Simulation summary

1. Ba₂BiFeO₆ (barium bismuth iron oxide) in Fm3̄m, no. 225: r2SCAN+U lattice vibrational free energy at 50 K 48 meV atom⁻¹, lattice vibrational free energy at 100 K 46 meV atom⁻¹, lattice vibrational free energy at 200 K 33 meV atom⁻¹, lattice vibrational free energy at 298 K 11 meV atom⁻¹, lattice vibrational free energy at 600 K -97 meV atom⁻¹, lattice vibrational free energy at 1000 K -297 meV atom⁻¹
2. C₂H₅CdN₃O₅S in P1̄, no. 2: r2SCAN+rVV10 lattice vibrational free energy at 50 K 170 meV atom⁻¹, lattice vibrational free energy at 100 K 168 meV atom⁻¹, lattice vibrational free energy at 200 K 160 meV atom⁻¹, lattice vibrational free energy at 298 K 148 meV atom⁻¹, lattice vibrational free energy at 600 K 85 meV atom⁻¹, lattice vibrational free energy at 1000 K -39 meV atom⁻¹